Formula & Symmetry & Theory & Shear modulus [GPa] & Young's modulus [GPa] \\
\hline
cubic Rb$_3$GaF$_6$ & Fm-3m & r2SCAN+rVV10 & 12 & 32 \\
cubic Fe$_2$CoSn & F-43m & r2SCAN & 59 & 156 \\
Ni5O6 & C2/m & r2SCAN & 86 & 220 \\
hexagonal Pt$_9$Cu$_3$B$_5$ & P-62m & r2SCAN & 44 & 124 \\